Simulation summary

Crystal; Symmetry; Case; Functional; Remark; Result
tetragonal AlInB₂Sb₄; P-4m2; SL with (m, n) = (1, 1); PBEsol; -; density of states within about 0.4 eV of the Fermi level 0.137 states/eV per atom
A15 Ta₃Sb; -; -; SCAN; -; density of states within about 0.4 eV of the Fermi level 0.408 states/eV per atom
Hf3CN; R32; -; PBE; -; density of states within about 0.4 eV of the Fermi level 0.553 states/eV per atom
MoSiC2; P63mc; -; PW91; -; density of states within about 0.4 eV of the Fermi level 0.466 states/eV per atom
monoclinic Ir₂Cu₃Ni₃; P2/m; SL with (m, n) = (1, 1); LDA; -; density of states within about 0.4 eV of the Fermi level 1.239 states/eV per atom
cubic Li₂CuGe; F-43m; -; r2SCAN; -; density of states within about 0.4 eV of the Fermi level 0.257 states/eV per atom
orthorhombic CrNi₃; Pmmn; -; AM05; not the ground state; "density of states within about 0.4 eV of the Fermi level 1.181 states/eV per atom; largest spin moment on one atom 0.003 μB"
tetragonal RhPt; P4/mmm; SL with (m, n) = (3, 3); PW91; -; density of states within about 0.4 eV of the Fermi level 1.566 states/eV per atom
tetragonal La₄BiSbO₄; P4/nmm; SL with (m, n) = (2, 2); PBEsol; doubtful; density of states within about 0.4 eV of the Fermi level 0.175 states/eV per atom
orthorhombic TiWO₄; Cmmm; SL with (m, n) = (1, 1); PBE; -; density of states within about 0.4 eV of the Fermi level 0.566 states/eV per atom
orthorhombic Ti₂Zr₂SiGe; Amm2; SL with (m, n) = (1, 1); LDA; -; density of states within about 0.4 eV of the Fermi level 1.125 states/eV per atom
trigonal FeCoNi; P3m1; -; LDA; -; "density of states within about 0.4 eV of the Fermi level 1.297 states/eV per atom; spin polarisation near the Fermi level -48.72 %; largest spin moment on one atom 2.471 μB"